Simulation summary

A Si atom (in H7NSi3; bonded to 3 H and N, and to Ti of the surface) of reacted trisilylamine (split into H8NSi3 (on Si and Ti) and H (on Si and Ti)) on bare C54-TiSi2(001) (coverage 0.64 per nm²) was studied in r2SCAN+rVV10 (remark: the thin slab distorts; the surface is metastable, as it has a lower form; other products may be lower), where its smallest bonded Si–H distance equals 1.47 Å, its longest Si–H bond length equals 1.54 Å, its d_Si-N equals 1.73 Å, its Si–Ti bond length to the surface equals 2.82 Å and its vertical offset Δz from the highest non-H atom of the pre-adsorption surface equals 2.9 Å.
Within r2SCAN+rVV10, a Si atom (bonded to 3 H and Si) of intact adsorbed Si2H6 on clean TiN(100) surface (coverage 0.86 per nm²) is found to have a smallest bonded Si–H distance of 1.49 Å, a longest Si–H bond length of 1.51 Å, a bond length d(Si-Si) of 2.34 Å and a vertical offset Δz from the highest non-H atom of the pre-adsorption surface of 3.1 Å.